Computed values

GGA-PBEsol predicts that tin(II) selenide (SnSe) (P6$_{3}$mc) has a theoretical density of 4.989 g/cm³, an avg. NN distance r$_{NN}$ of 2.892 angstrom, a length of lattice vector a of 5.018 angstrom, a c lattice constant of 6.033 angstrom and a shortest distance between tin and a neighbouring atom of 2.892 angstrom. As measured, SnSe (orthorhombic distorted rock salt, Pnma) has a density of 6.18 g/cm³ (300 K).

DD-r2SCANH predicts that Zn$_{2}$HfSnO$_{6}$ (R3) has a calculated band-gap energy of 5.01 eV.

r2SCAN+D3(BJ) predicts that Ca$_{5}$Au$_{4}$Mg (P4/mmm) (uniaxial ε_[001] = +2.4%, ε$_{⊥}$ = 0) has a D(E) averaged from about 0.2 eV below to about 0.2 eV above E$_{F}$ of 0.677 states/eV per atom.

r2SCAN meta-GGA gives CaCd$_{2}$S$_{3}$ (C2/m) a frequency of the lowest Γ-point optical mode (negative values denote imaginary frequencies) of 70.44 1/cm, a one-third of the trace of the high-frequency dielectric tensor of 6.399 and a static refractive index n(0) averaged over directions of 2.530.

RPA@r2SCAN predicts that strontium bromide (SrBr$_{2}$) (P6$_{3}$/mmc) has a ΔE$_{f}$ of -2.36 eV per atom. In experiments on SrBr2 (P4/n), the formation enthalpy is -171 kcal/mol (298 K).

GGA-PBEsol predicts that Sb$_{2}$RuTiO$_{6}$ (C2/m) has a volume of 12.4 Å3/atom.

GGA-PBEsol gives ZnSiPBi (Cc) a bulk modulus B$_{0}$ of 64 GPa.

MS2 gives HfTi3WC5 (R3m) (remark: doubtful: it includes the strain energy of another functional's geometry) a ΔE$_{f}$ of -0.71 eV per atom.

MEAM (force field) gives L10 PtFe (P4/mmm) (+0.8% biaxial strain in the (001) plane) (remark: not the ground state) an elastic strain energy of 1.017 meV atom⁻¹ and a mean in-plane stress (negative in compression) of 1.480 GPa.

r2SCAN meta-GGA predicts that β-Sn (I41/amd) has a length of lattice vector a of 5.861 angstrom, a c lattice constant of 3.216 angstrom, a theoretical density of 7.139 g/cm³, an avg. NN distance r$_{NN}$ of 3.039 angstrom, a smallest first-neighbour distance of tin of 3.039 angstrom and a largest Sn–ligand distance in the first coordination shell of 3.216 angstrom. Experiment gives Sn (I41/amd) a = 5.82, c = 3.16 Å (white tin (tetragonal)) and a density of 7.29 g/cm³ (β (white), 293 K).

GGA-PBEsol predicts that Sc2RuPt (Fm-3m) has a D(E) averaged from about 0.2 eV below to about 0.2 eV above E$_{F}$ of 0.288 states/eV per atom and a mean magnitude of the group velocity on the Fermi surface of 5.386 10⁵ m/s.

r2SCAN+D4 gives C$_{2}$Cl$_{4}$N$_{3}$P (Cmcm) (ε$_{biax}$ = -1.5% in the (010) plane) a calculated smallest direct gap of 3.988 eV.

r2SCAN+D3(BJ) predicts that chromium dibromide (CrBr$_{2}$) (Cmc2$_{1}$) (remark: not the ground state) has a volume of 26.7 Å3/atom.

MACE-MPA-0 (machine-learned potential) gives Ti2Fe2Co2AlGa (P-4m2) (on the lattice of Ti2Fe2Ir2AlGa) an elastic stiffness coefficient c$_{44}$ of 95.20 GPa, a Poisson's ratio (Voigt–Reuss–Hill average) of 0.208, an aggregate compressional wave velocity V$_{P}$ of 5.561 km s⁻¹, a transverse elastic wave velocity in the polycrystal of 3.376 km s⁻¹ and a Debye temperature from elastic wave velocities of 465.9 K.

HSE06 hybrid DFT gives 6H-zinc(II) sulfide (uniaxial ε_[11-20] = +3%, ε$_{⊥}$ = 0) a calculated band-gap energy of 3.16 eV. Experiment gives unstrained ZnS (6H, P63mc) a band gap of 3.84 eV.

r2SCAN meta-GGA gives Be$_{3}$ZnS$_{3}$Te (Pm) an onset of the high-absorption region (α ≥ 10/μm) of 4.080 eV, a R(589 nm) of 19.83 %, a RI at 589 nm of 2.606, an extinction coefficient k at 589 nm of 0.003, a RI at 193 nm of 3.379 and an extinction coefficient k at 193 nm of 2.177.